Relaxed structures from a DFT study of the gas-phase protolysis RhF5I + HI → RhF4I2 + HF

They can include metastable forms and fragments. Learned potentials proposed many of the starting structures.

A free molecule (4 F, 2 I and 1 Rh atoms, quartet), relaxed in ωB97X-D3(BJ):
7
pbc="F F F"
Rh 0 -0.001 0
F 0.405 0.96 1.574
F -0.433 -0.967 -1.562
F -0.483 1.608 -0.86
F 0.513 -1.605 0.852
I -2.416 -0.302 0.836
I 2.414 0.307 -0.84

The products' complex (5 F, 1 H, 2 I and 1 Rh atoms, doublet), relaxed in ωB97X-D3(BJ):
9
pbc="F F F"
Rh -0.097 0.623 -0.265
F -0.994 -0.971 0.408
F -0.058 1.281 1.494
F -0.22 -0.094 -1.998
F 0.82 -2.394 1.011
F 0.764 2.148 -0.907
I 2.236 -0.436 0.048
I -2.422 1.762 -0.606
H -0.029 -1.918 0.816

The reactants' complex (5 F, 1 H, 2 I and 1 Rh atoms, doublet), relaxed in ωB97X-D3(BJ):
9
pbc="F F F"
Rh 0.617 0.533 -0.07
F -0.156 1.767 -1.254
F 0.951 1.845 1.196
F 0.245 -0.858 -1.354
F -1.156 0.153 0.74
F 1.372 -0.805 1.019
I 2.878 1.017 -1.13
I -1.83 -1.909 -0.165
H -2.923 -1.742 1.018
